A Zn atom (neighbours O at 1.93, 1.94 and 2.04 Å; nearest metal Zn at 2.71 Å; 1.97 Å from the defect) at an O vacancy (charge +1; the missing O was bonded to 4 Zn; nearest metals Zn at 1.8 Å, Zn at 2.0 Å, Zn at 2.2 Å, Zn at 2.7 Å and Zn at 3.6 Å) in amorphous Ga-Zn oxide (Ga:Zn = 1:5) was studied in r²SCAN (remark: not checked against measurements; a learned potential made the glass; the isotropic part lacks core polarization; this form is never the stable one in HSE06), where its isotropic ⁶⁷Zn hyperfine coupling equals 180 MHz, its principal ⁶⁷Zn hyperfine value (smallest in size) equals 170 MHz, its principal ⁶⁷Zn hyperfine value (middle in size) equals 173 MHz and its principal ⁶⁷Zn hyperfine value (largest in size) equals 199 MHz.

Within transition-state theory on ωB97M-V//r2SCAN+rVV10, the reaction O-H* + Ir(acac)3 → O-Ir(acac)2* + Hacac (Ir(acac)3 = tris(acetylacetonato)iridium) at a full inhibitor layer of (dimethylamino)trimethylsilane (bound by SiMe3(NMe2) + H* → SiC3H9* + C2H7N; 2.8 per nm²) on amorphous SiO2 with 4.1 OH per nm² (1.45 nm² cell, gas at 10 Pa) (remark: not checked against measurements; from a constrained structure, not a true saddle; one patch of a glass that a learned potential made; the slab has a lower form; with estimated vibrations) is found to have a log10 of the reaction probability per collision (250 °C) of -40.4.

a zero-bias MIM junction of FE HfO$_{2}$(001) (Pca2_1) with Pd(111) on both sides (8 cation planes thick, fcc Pd strained to fit the film, abrupt single-domain model, polarization counted from cubic fluorite, planes counted from the interface that the polarization points away from) was studied in r2SCAN+rVV10 (remark: not checked against measurements; the electrode is strained by up to 5.3%; an electrode reconstructed), where its mean cation Bader charge in cation plane 1 equals 2.58 e, its mean cation Bader charge in cation plane 2 equals 2.65 e, its mean cation Bader charge in cation plane 3 equals 2.65 e, its mean cation Bader charge in cation plane 4 equals 2.65 e, its mean cation Bader charge in cation plane 5 equals 2.66 e and its mean cation Bader charge in cation plane 6 equals 2.66 e.

Within rev-vdW-DF2, SiH$_{3}$(NiPr$_{2}$) adsorbed on Ir(111)-(2×2)-O with 0.25 ML O in fcc hollows (coverage 0.98 per nm², reacted: split into SiC6H14N (on Ir and O), 2 × H (on Ir) and OH (with O from the surface, unbound), 3 Si-H bonds opened) (remark: not checked against measurements; other products may be lower) is found to have a reactive adsorption energy from the gas (negative if exothermic) of -4.53 eV.

GaZr [I4$_{1}$/amd, #141] (r2SCAN structure) was studied in r2SCAN + Boltzmann transport with a constant mean free path (remark: not checked against measurements), where its transverse orbital magnetoresistance Δρ/ρ (averaged over three axes, with field times mean free path at 100 T nm) equals 1.0 %, its transverse orbital magnetoresistance Δρ/ρ (averaged over three axes, with field times mean free path at 1000 T nm) equals 41 %, its longitudinal orbital magnetoresistance Δρ/ρ (averaged over three axes, with field times mean free path at 100 T nm) equals 0.35 % and its longitudinal orbital magnetoresistance Δρ/ρ (averaged over three axes, with field times mean free path at 1000 T nm) equals 11 %.

Within transition-state theory on ωB97M-V//r2SCAN+rVV10, tricarbonyl(trimethylenemethane)ruthenium adsorbed on a full inhibitor layer of (dimethylamino)trimethylsilane (bound by SiMe3(NMe2) + H* → SiC3H9* + C2H7N; 2.7 per nm²), less one molecule per cell, on amorphous Al$_{2}$O$_{3}$ with 7.2×10¹⁴ OH/cm² (1.11 nm² cell) (remark: not checked against measurements; one patch of a glass that a learned potential made; the slab has a lower form; with estimated vibrations) is found to have a Arrhenius activation energy of molecular desorption (250 °C) of 0.73 eV, a log10 of the rate constant of molecular desorption in s⁻¹ (150 °C) of 8.8, a log10 of the rate constant of molecular desorption in s⁻¹ (250 °C) of 10.5 and a log10 of the rate constant of molecular desorption in s⁻¹ (350 °C) of 11.6.

Within HSE06 (partly with r2SCAN force constants) + T-matrix and Boltzmann transport, an antimony atom occupying a germanium lattice site (Sb$_{Ge}$) in zincblende GeSi (ordered model, charge +1, no free-carrier scattering, 1e20 defects/cm³, 300 K, relaxation-time approximation) (remark: the same calculation in r2SCAN missed its lab check on dopants that give free carriers; the real, disordered material conducts heat much less well) is found to have a phonon frequency (below which 50% of the heat is carried) of 1.7 THz and a phonon mean free path (below which 50% of the heat is carried) of 870 nm.

the gas-phase reaction Zn(C2H5)Cl → ZnCl + C2H5 was studied in a collision-limit estimate on PBE0-D3(BJ) with Lindemann falloff (remark: not checked against measurements), where its log10 of an upper bound on the rate constant in s⁻¹ (300 °C, in 100 Pa of N2) equals -7.3.

SrPt3Al2 [P6/mmm] (r2SCAN structure) was studied in LAK + Boltzmann transport with a constant mean free path (remark: not checked against measurements), where its transverse orbital magnetoresistance Δρ/ρ (averaged over three axes, with field times mean free path at 100 T nm) equals 2.8 %, its transverse orbital magnetoresistance Δρ/ρ (averaged over three axes, with field times mean free path at 1000 T nm) equals 61 %, its longitudinal orbital magnetoresistance Δρ/ρ (averaged over three axes, with field times mean free path at 100 T nm) equals 1.4 % and its longitudinal orbital magnetoresistance Δρ/ρ (averaged over three axes, with field times mean free path at 1000 T nm) equals 27 %.

a vacancy on an O site in an W(110)/a-SiO$_{2}$/W(110) stack enriched by 1.8 O atoms per square nanometre (3.8 Å from the electrode's outer plane at interface 2, in the amorphous SiO2, at a site bonded to 2 Si, 8.8×10¹³ per cm²) was studied in HSE (remark: one site in one model; includes a wider rearrangement of the stack; only its sign was checked against measurements), where its shift of the electron barrier (positive if the effective work function rises) equals 0.01 eV.

Within harmonic transition-state theory on optB88-vdW//rev-vdW-DF2, the dissociation of adsorbed BH$_{2}$I into adsorbed BH$_{2}$ and I on Cu(111) (remark: the same calculation in rev-vdW-DF2 missed its lab check on barriers; no saddle, as the path falls straight to the products; a reactant or product has no intact minimum) is found to have a log10 of the backward rate constant in s⁻¹ (300 °C, per site at unit coverages) of 8.0.

a single Hf adatom on Ru(0001) was studied in GGA-PBEsol (remark: the same calculation in r2SCAN+rVV10 missed its lab check on barriers), where its hopping diffusion barrier in the easiest direction equals 0.386 eV.

an adsorbed Ca atom on the Ca termination of C15 Al$_{2}$Ca(111) (top atoms shifted to the lowest form found in the cut's own cell) was studied in RPBE + transition-state theory with r2SCAN vibrations (remark: the same calculation in r2SCAN missed its lab check on pure metals' adatoms; this form of the face wouldn't be stable in equilibrium), where its log10 of the defect's own diffusion coefficient in cm²/s at 300 °C equals -4.8, its log10 of the surface mass-transport diffusivity δD in cm³/s at 100 °C (stoichiometric crystal) equals -26.7, its log10 of the surface mass-transport diffusivity δD in cm³/s at 300 °C (stoichiometric crystal) equals -20.3 and its log10 of the surface mass-transport diffusivity δD in cm³/s at 400 °C (stoichiometric crystal) equals -18.6.

the gas-phase dissociation HfF3(OH) → HfF2(OH) + F was studied in r2SCAN-D4//ωB97X-D3(BJ) (remark: not checked against measurements), where its bond dissociation energy at 0 K equals 6.90 eV.

a single Ag adatom on monolayer WSe2 was studied in r2SCAN+rVV10 in VASP (remark: this method missed its lab check on barriers), where its hopping diffusion barrier in the easiest direction equals 0.062 eV.

An O atom (bonded to 2 In and 2 Ga; 2.39 Å from the defect) at an O vacancy (charge 0; the missing O was bonded to 1 In, 1 Ga and 2 Zn; nearest metals Ga at 1.5 Å, Zn at 1.5 Å, Zn at 2.3 Å, In at 2.7 Å and Ga at 3.4 Å) in amorphous oxide with a metal composition of In:Ga:Zn = 1:3:2 was studied in LAK on r2SCAN geometries (remark: such values missed their lab check; a learned potential made the glass), where its quadrupole coupling C_Q of ¹⁷O equals 1.69 MHz.

Within scalar-relativistic CCSD(T), an isolated pair of neutral Ru atoms (lowest electronic state found, relative to the separate atoms) (remark: not checked against measurements) is found to have an interaction energy (1.1 Å apart) of 109.1 eV, an interaction energy (1.2 Å apart) of 63.77 eV, an interaction energy (1.5 Å apart) of 8.693 eV, an interaction energy (1.6 Å apart) of 2.819 eV, an interaction energy (1.8 Å apart) of -2.027 eV and an interaction energy (2 Å apart) of -2.705 eV.

A ruthenium atom occupying a molybdenum lattice site (Ru$_{Mo}$) in MoSi$_{2}$ [I4/mmm, #139] was studied in PBEsol + defect scattering theory (remark: not checked against measurements; only the initial slope, as a whole at.% may add far less; may not be converged with the cell's size), where its residual resistivity in the dilute limit (averaged over directions) equals 77.8 μΩ cm per at.%.

Within PBE0-D3(BJ)//ωB97X-D3(BJ), the gas-phase dissociation InClI2 → InI2 + Cl (remark: not checked against measurements) is found to have a bond dissociation energy at 0 K of 3.53 eV.

Within rev-vdW-DF2, Mg in place of one Si atom in the top plane of the Si-terminated PtSi(011) surface (axes b < a < c) is found to have a height of Mg above the clean surface's top atoms of 0.23 Å, a displacement of Mg from the lattice site of 0.23 Å, a distance from Mg to the nearest Pt of 2.65 Å, a distance from Mg to the nearest Si of 2.85 Å, a Bader charge of Mg of 1.41 e and a largest displacement of a host atom of 0.10 Å.

A Ga atom (bonded to 4 O; 3.98 Å from the defect) at interstitial H (charge -1; as H on metal; nearest metals Zn at 1.7 Å, In at 2.2 Å, In at 2.2 Å, Ga at 2.9 Å and In at 3.3 Å) in a-InGaZnO$_{4}$ (low density, 4.75 g/cc) was studied in r²SCAN (remark: not checked against measurements; a learned potential made the glass; usually not the lowest form at this charge; includes a lasting rearrangement of the glass; without the cell's charged background, about 0.2 eV higher per unit of positive charge; with the core hole its sign may differ), where its initial-state Ga 1s binding-energy shift (relative to its element's mean in the defect-free film) equals 0.39 eV and its initial-state Ga 1s binding-energy shift (relative to the same atom without the defect) equals 0.00 eV.

Within PBEsol ΔSCF on r2SCAN+rVV10 geometries, a Cl atom (bonded to Si) of intact adsorbed SiH2Cl2 on clean Mo(110) (coverage 0.89 per nm²) (remark: not checked against measurements; at best metastable, as a reacted form is lower) is found to have a core-level Cl 2p3/2 binding-energy shift (relative to Cl bonded to Si in gaseous SiH2Cl2, after adding the adsorbate-free surface's work function) of -2.61 eV.

Within r2SCAN+rVV10, atomic H adsorbed on bare 4H-SiC(11-20) (coverage 0.93 per nm²) (remark: this method missed its lab check) is found to have an adsorption energy (negative if bound) of -3.22 eV and an adsorption energy (against half a free H2 molecule) of -0.89 eV.

Within r2SCAN+rVV10, the band of the symmetric Ge-H stretch of GeH3 bonded to Ge (one mode per cell) at the reacting site after the step GeH4(g) → GeH3* + H* (at neighbouring atoms of two dimers in one row (bare Si and bare Ge)) on adsorbate-free Si(001)-(2x1) (2.4 nm² cell) (remark: not checked against measurements; this method's intensities are noisy on Si and Ge, and weak ones by twofold or more; the product may have lower forms) is found to have an infrared intensity (per cell, field normal to the surface) of 32 km/mol.